Calculated properties

Calculations on Sc3NbO (space group Pm-3m) with r2SCAN meta-GGA yield a middle principal plasma frequency normalised by the highest of 1, a solar absorption efficiency of a flat surface of 43 %, a T_vis (daylight, 10 nm thick film) of 23 %, a −ε′/ε″ (633 nm) of 0.00, a reflectance (633 nm) of 50 % and an absolute reflectance anisotropy between polarizations at 633 nm of 0 points. Calculations on InBa₂Li₂ (space group P4/mbm) with r2SCAN meta-GGA (remark: the magnetic order is undecided) yield a magnetization M of 0.07 μB per atom. With r2SCAN meta-GGA, we obtain for Al₃Ca₂Li (space group R3̄m) an average volume per atom of 21.8 Å^3/atom. Calculations on Ti₄CO₅ (space group C2/m) (wavelength: 633, thickness: 10) with PBEsol, from the optical spectrum yield a conduction-electron plasma energy of 2.57 eV.